{"formula": "interstitial H near the interface of nitrided SiO2 on Si(110)", "case": "9.4 Å into the Si from interface 1, bonded to 2 Si at charge +1, bonded to 1 Si at charge -1", "xc": "DFT-r2SCAN", "remark": "one site in one model; a metastable level in HSE06; the same calculation in HSE06 missed its lab check", "(+1/0) charge transition level above the Si VBM [eV]": 0.61}
{"formula": "interstitial Si near the interface of HfO2/SiO2 on Si(001)", "case": "1.3 Å into the amorphous HfO2 from interface 2, the first interface of SiO2 with HfO2, bonded to 1 Hf + 3 O at charge +2, bonded to 3 O + 1 Si at charge 0", "xc": "TASK", "remark": "one site in one model; includes a wider rearrangement of the stack; its depth differs with its charge; the same calculation in HSE06 missed its lab check", "(+2/+1) charge transition level above the Si VBM [eV]": 0.73, "(+1/0) charge transition level above the Si VBM [eV]": 0.73}
{"formula": "Si2N2O on Si(001)", "case": "Si dangling bond (backed by three Si, a centre of the Pb family) with N in place of the Si near the interface, 0.9 Å into the Si from interface 1", "xc": "DFT-HSE06", "remark": "one site in one model; the defect moves or rebonds away from this site; this method missed its lab check", "(+2/0) charge transition level above the Si VBM [eV]": 0.30}
{"formula": "Si vacancy near the Si3N4/Si(001) interface", "case": "9.3 Å on the Si side of interface 1, site bonded to 4 Si atoms", "xc": "DFT-HSE06", "remark": "one site in one model; one charge is only metastable; this method missed its lab check", "(+2/+1) charge transition level above the Si VBM [eV]": -0.12, "trap level depth Ec − Et for the +2/+1 transition, relative to Ec of silicon [eV]": 1.25, "Et − Ev (+2/+1), a-Si3N4 [eV]": 1.45, "E_CBM(a-Si3N4) − ε(+2/+1) [eV]": 2.99}
{"formula": "Si vacancy near the HfO2/Si(001) interface", "case": "interface 1: upper (001) face of Si next to HfO2, distance into Si: 1.7 Å, site coordination: 4 Si", "xc": "TASK", "remark": "one site in one model; one charge is only metastable; the defect moves or rebonds away from this site; includes a wider rearrangement of the stack; the carrier is trapped on other atoms nearby; not converged with the cell's size; the same calculation in HSE06 missed its lab check", "(0/-2) charge transition level above the Si VBM [eV]": 1.19}